Calculated properties

compound, symmetry, case, functional, remark, result
LuKO₂, P6₃/mmc, -, HSE, -, single-crystal elastic constant C13 31.93 GPa; single-crystal elastic constant C33 164.9 GPa; single-crystal elastic constant C44 32.66 GPa; ν_VRH 0.249; polycrystalline longitudinal sound velocity 4.995 km/s; polycrystalline transverse sound velocity 2.888 km/s
Al₃In₂N₃P₂, R3m, -, PET-OMAD-S (machine-learned potential), -, cell volume per atom 15.8 A^3/atom
TaNiRhZn, I-4m2, on the lattice of TaIrRhZn, DFT-LDA, -, electronic DOS in a window of about ±0.2 eV centered on the Fermi energy 0.823 states/eV per atom; avg. Fermi velocity vF 1.953 10⁵ m/s; largest atomic spin magnetic moment 0.000 Bohr magnetons
tin nitride (Sn₃N₄), Pnma, -, PET-MAD-S 1.6+D3(BJ) (machine-learned potential), without LO-TO splitting, highest phonon wavenumber at q = 0 (without LO–TO splitting) 756 1/cm
BaScCu2Ge2, P-3m1, on the lattice of BaYCu2Ge2, GGA-PBEsol, -, phonon-limited in-plane resistivity ρab at 300 K 31.84 uOhm cm; phonon-limited electrical resistivity ρc at 300 K 66.06 uOhm cm; total EPC strength λ 0.358; electron MFP at 300 K 7.496 nm
AlFeCr₂, Pmmm, "+2.4% equibiaxial strain in (001), other strain components zero", GGA-PBEsol, doubtful, average nearest-neighbor distance 2.476 Å; shortest bond length from Al to its first coordination sphere 2.476 Å; first-shell Al bond distance (max.) 2.964 Å
AgCsSi₂, P4₂/mmc, -, r²SCAN, -, E_f 0.50 eV/atom
AlGaPbO₄, P4/nbm, -, MACE-MPA-0 (machine-learned potential), -, single-crystal elastic constant C44 16.74 GPa; ν_VRH 0.309; polycrystalline longitudinal sound velocity 4.206 km/s; polycrystalline transverse sound velocity 2.210 km/s; Debye characteristic temperature from elastic data 296.5 K
Mg2ZrIn, P4/mmm, -, r²SCAN, -, phonon-limited in-plane resistivity ρab at 300 K 16.66 uOhm cm; phonon-limited electrical resistivity ρc at 300 K 18.05 uOhm cm; total EPC strength λ 0.195; electron MFP at 300 K 12.14 nm
In₆P₅Sb, C222, -, GGA-PBEsol, doubtful: the gap is so narrow that the bands may be inverted, hole conductivity effective mass (directional harmonic mean) 0.066 m_0
ordered Si₀.₅Sn₀.₅, Fmmm, (010) in-plane biaxial strain of +0.8%, GFN1-xTB (tight binding), doubtful: it relaxed to a cell whose proportions differ from the given one's by over 8%, cell volume per atom 28.0 A^3/atom
Hf2SSeTe2, Imm2, -, HSE, -, calculated energy gap 0.00 eV